Simulation summary

Q: What does DFT-r2SCAN give for S substituting for Ir at the Σ3 (111)[1-10] symmetric tilt grain boundary in CsCl-type IrAl (substituting on the most compressed Ir site, one solute atom per 0.62 nm²) (remark: not checked against measurements; the solute relaxes over 1 Å off that site)?
A: The segregation energy from substitutional solution in the IrAl bulk (negative when the solute is bound) is -1.36 eV.